| Crystal | System | Theory | Remark | Bond length N-C [Å] | Bond length N-Zr [Å] | Height above the adsorbate-free surface's top heavy atom [Å] |
|---|---|---|---|---|---|---|
| hydroxylated monoclinic ZrO2(001) surface (7.5 bridging OH/nm²) | N atom (in C9H24N3Zr; bonded to 2 C and Zr; one of 2 alike) of the adsorbed product of the step O-H* + Zr(NEtMe)4 → O-Zr(NEtMe)3* + HNEtMe, coverage 0.93 × 10¹⁴ cm⁻² | r2SCAN+rVV10 | the product may have lower forms | 1.45 | 2.09 | 2.5 |